First-principles data

* cubic AgGaC (F-43m): PET-OMAD-S (machine-learned potential) stiffness matrix element C11 179.5 GPa, stiffness matrix element C12 101.2 GPa, stiffness matrix element C44 -615.5 GPa
* tetragonal LiScZn₂O₄ (P4/mmm): PET-OMat-S (machine-learned potential) V/N 11.2 Å3/atom